Computed values

Task: estimate the Boltzmann equation in r2SCAN+U, with W's mass set to 98 result for ScWO4 [Cmmm] (temperature: 300, mass of: W, mass: 98.0).
Answer: r2SCAN+U BTE mode-averaged phonon linewidth normalized by frequency at room temperature with mass substitution on one element 1.70 %, off-diagonal fraction of the phonon thermal conductivity at room temperature in an r2SCAN+U BTE calculation with the mass of one atomic species changed 2.00 %, ratio of four-phonon to total scattering for heat-transporting modes at room temperature in an r2SCAN+U BTE calculation with the mass of one atomic species altered 5.0 % and mean free path Λ_50 at which the normalised cumulative κ_lat reaches 0.5 (r²SCAN+U BTE, one element's mass modified, T = 300 K) 33.6 nm

Q: What does r2SCAN give for orthorhombic Er₂PtAu(001) [No. 26]?
A: The surface energy γ is 1.3 J/m².

Task: estimate the HSE06 result for chalcopyrite ZnGeP₂ [No. 122] (temperature: 300, grain: 20).
Answer: lattice thermal conductivity along the most conductive direction at room temperature from the Boltzmann transport equation with HSE06 42.05 W/m·K, average isotopically pure lattice thermal conductivity at room temperature (BTE, HSE06) 43.86 W/m·K, four-phonon scattering rate normalized to the total rate for heat-carrying phonons at room temperature (BTE at the HSE06 level) 8.5 %, phonon MFP at 50% of cumulative κ_L at room temperature from the HSE06 Boltzmann transport equation 515.2 nm, a-axis lattice thermal conductivity at room temperature (BTE, HSE06) 40.13 W/m·K and phononic thermal conductivity κ_ph parallel to the crystallographic b axis at room temperature from the BTE at the HSE06 level 40.13 W/m·K
Experimentally, ZnGeP2 (I-42d) has a thermal conductivity of 35 W/(m K) (single crystal, in the basal plane).

Q: What does r2SCAN give for hexagonal Ta₅Si₃N [No. 193]?
A: The ΔH_f is -0.8 eV atom⁻¹.